DFT results

crystal  symmetry  case  functional  remark  result
amorphous SiO2 with 4.1 OH per nm²  -  band of the bend of OH bonded to Hf and Si (the lower in wavenumber of 2 such; one mode per cell) at the reacting site after the step (O)2HfCl2* + H2O → (O)2HfCl(OH)* + HCl (earlier: HfCl4 binds at O-H and loses Cl as HCl, then the grafted group loses Cl as HCl to another O-H), 1.5 nm² cell  PBEsol  such values missed their lab check in r2SCAN+rVV10; one small patch, and a learned potential made the glass; the product may have lower forms; less sure, as it couples to atoms that were held  harmonic vibrational frequency 524 cm^-1
Ru(0001) with 0.25 ML of O in hcp hollows, (2×2)  -  band of the antisymmetric C-H stretch of CH3 bonded to C (2 modes per cell) at the reacting site after the step Pt(MeCp)Me3 → Pt(MeCp)Me2* + Me*, 1.0 nm² cell  rev-vdW-DF2  such values missed their lab check in r2SCAN+rVV10; the product may have lower forms  mean harmonic wavenumber weighted by IR intensity 3018 cm^-1
hydroxylated monoclinic HfO2(-111), with 2.3 terminal OH and 2.3 bridging OH per nm²  -  band of the O-H stretch of hydrogen-bonded OH bonded to two Hf (one mode per cell) at the reacting site before the step OH* + MeSO3H → O3SMe* + H2O, 1.3 nm² cell  r2SCAN+rVV10  such values missed their lab check in r2SCAN+rVV10  harmonic vibrational frequency 3112 cm^-1; harmonic frequency with H replaced by D 2270 cm^-1
(2×1) Si(001) with H termination everywhere else  -  band of the symmetric Ge-H stretch of GeH3 bonded to Ge (one mode per cell) at the reacting site after the step Ge2H6(g) → GeH3* + GeH3* (at the two atoms of one dimer (bare Si and bare Ge)), 2.4 nm² cell  PBEsol  the product may have lower forms  harmonic vibrational frequency 2059 cm^-1
NH2/NH-terminated amorphous Si3N4 (4.3 NH2/nm², 4.3 NH/nm²)  -  band of the antisymmetric Si-N stretch of N bonded to Hf and three Si (the lower in wavenumber of 2 such; one mode per cell) at the reacting site after the step N-H* + HfCl4 → N-HfCl3* + HCl, 1.2 nm² cell  rev-vdW-DF2  such values missed their lab check in r2SCAN+rVV10; one small patch, and a learned potential made the glass; the product may have lower forms  harmonic vibrational frequency 798 cm^-1
uncovered (110) face of molybdenum  -  band of the symmetric C-H stretch of CH3 bonded to three Mo (one mode per cell) at the reacting site after the step OMe* → O* + CH3* (earlier: OMe is adsorbed alone), 1.1 nm² cell  rev-vdW-DF2  such values missed their lab check in r2SCAN+rVV10; the product may have lower forms  harmonic vibrational frequency 2604 cm^-1
wurtzite GaN  P63mc  Al on Ga's site next to interstitial N, charge +3, C3v symmetry, local vibrational mode: the 3rd highest of 6, mostly of atoms other than the defect's N and Al  r2SCAN  less sure, as it changed much in a smaller cell; may lie within the host's longitudinal optical band  harmonic frequency 754 cm^-1
hexagonal La2O3  -  complex of a substitutional N impurity at the O site and an O vacancy, charge 0, at a 4-fold site of O and a 6-fold site of O, Cs symmetry, local vibrational mode: the only one  r2SCAN  its lab check passed, but had no case like this; may lie within the host's longitudinal optical band  harmonic frequency 561 cm^-1
uncovered (111) face of iridium  -  band of the skeletal bend at N bonded to two C and two Ir (mixed with the skeletal bend at Ir bonded to 9 Ir and N; antisymmetric Ir-N stretch of N bonded to two C and two Ir; the 2nd highest in wavenumber of 3 such; one mode per cell) at the reacting site after the step Ti(NMe2)4 → Ti(NMe2)3* + NMe2*, 1.0 nm² cell  rev-vdW-DF2  such values missed their lab check in r2SCAN+rVV10; the product may have lower forms  harmonic vibrational frequency 409 cm^-1
bare Al(111)  -  band of the C-C stretch of CH bonded to two C (the 2nd highest in wavenumber of 4 such; 2 modes per cell) at the reacting site after the step RuCp2 → Ru(C5H5)* + C5H5*, 1.1 nm² cell  PBEsol  such values missed their lab check in r2SCAN+rVV10; the product may have lower forms  mean harmonic wavenumber weighted by IR intensity 1353 cm^-1
hydroxylated α-Al2O3(0001) slab bearing 15.3 bridging OH per square nanometer of surface  -  band of the bend of OH bonded to two Al (the 3rd highest in wavenumber of 3 such; 4 modes per cell) at the reacting site after the step O-H* + (O)2HfCl2* → (O)3HfCl* + HCl (earlier: HfCl4 binds at O-H and loses Cl as HCl, then the grafted group loses Cl as HCl to another O-H), 1.4 nm² cell  PBEsol  such values missed their lab check in r2SCAN+rVV10; the product may have lower forms; less sure, as it couples to atoms that were held  mean harmonic wavenumber weighted by IR intensity 759 cm^-1
amorphous InGaZnO4 with 6.9 OH/nm²  -  band of the skeletal bend at Al bonded to two Cl and two O (mixed with the Al-Cl stretch of Cl bonded to Al and In; Zn-O stretch of O bonded to Al and two Zn; one mode per cell) at the reacting site before the step O-AlCl2* + H2O → O-AlCl(OH)* + HCl (earlier: AlCl3 monomer binds at O-H and loses Cl as HCl), 1.2 nm² cell  rev-vdW-DF2  such values missed their lab check in r2SCAN+rVV10; one small patch, and a learned potential made the glass; less sure, as it couples to atoms that were held  harmonic vibrational frequency 429 cm^-1
NH2/H-terminated AlN(10-10) (one NH2 on each surface Al, one H on each surface N)  -  band of the torsion of NH2 bonded to Al (mixed with the wag of NH2 bonded to Al; rock of NH2 bonded to Al; one mode per cell) at the reacting site before the step N-H* + HfCl4 → N-HfCl3* + HCl, 0.9 nm² cell  PBEsol  less sure, as it couples to atoms that were held  harmonic vibrational frequency 620 cm^-1